Simulation summary

When an inhibitor layer of acetic acid (bound by AcOH → C2H3O2* + ½ H2) on bare cubic TaN(100), distorted (1.54 nm² cell, 0.6 molecules per nm²) is calculated with r²SCAN+rVV10 (remark: its electronic state is in doubt; r2SCAN+rVV10's magnetism here may be an artefact), the mean O-Ta bond length to the surface is 2.12 Å, the average Bader charge on each molecule's largest adsorbed fragment is -0.72 e and the dipole moment change per cell with respect to the uninhibited surface (positive end outward = positive) is 0.24 e Å.